## ZnAlON in Pmc21, (110) surface, ending in ZnAlON over ZnAlON, from the bulk band edges
r2SCAN results
IP: 5.90 eV

## ullmannite-type PdSbSe, (110) slab, Se-terminated, with Pd₂SbSe beneath
r2SCAN results
half the trace of the surface stress tensor (tensile positive): 1.5 N/m

## Be₂SnGeP₄ in I-4, Ge_Sn, growth conditions giving the lowest defect formation energy
r2SCAN with HSE06 band edges results
formation energy at the VBM for charge state 0: -0.02 eV

## Gd(SO4)(OH) in P21/c, (10-2) surface, ending in O over O and H
r2SCAN results
outward displacement of the outermost O atoms relative to the slab centre: -0.32 Å

## beta-Si3N4 in P63/m, C on Si's site next to a vacancy of N
PBE0 results
remark: C_Si–v_N can rearrange into a lower defect
binding energy (C_Si⁰ + V_N³⁺ → (C_Si-V_N)³⁺, positive if bound): 3.21 eV
binding energy (C_Si⁰ + V_N⁺ → (C_Si-V_N)⁺, positive if bound): 2.74 eV
binding energy (C_Si⁰ + V_N⁰ → (C_Si-V_N)⁰, positive if bound): 2.48 eV
binding energy (C_Si⁰ + V_N⁻ → (C_Si-V_N)⁻, positive if bound): 1.82 eV
binding energy (C_Si⁻ + V_N⁻ → (C_Si-V_N)²⁻, positive if bound): 2.22 eV

## D023 HfAl3 in I4/mmm, (001) surface, ending in Al over Hf
r2SCAN results
workfunction: 4.19 eV

## CsSi(P₂O₇)F in P2₁, Cl_O, at (0.3, 0.39, 0.41), Wyckoff 2a
r2SCAN with HSE06 band edges results
remark: further charges may be stable
no-phonon line energy for hole trapping by the defect in charge state -1: 3.71 eV
reorganization energy for hole capture by the q = -1 defect: 1.68 eV
average phonon energy for hole capture in charge state -1: 62 meV
classical hole capture barrier (q = -1): 0.61 eV
photoluminescence peak energy for radiative recombination of a valence-band hole with the defect in charge state -1: 2.03 eV
PL band width W(300 K) for hole capture by the -1 state: 0.83 eV

## baddeleyite (ZrO₂), (Ga_Zr + Ti_Zr) complex
HSE06 results
remark: the host may rearrange around Ga_Zr–Ti_Zr(+1); the host may rearrange around Ga_Zr(+1)
binding energy (Ga_Zr⁺ + Ti_Zr⁰ → (Ga_Zr-Ti_Zr)⁺, positive if bound): 0.32 eV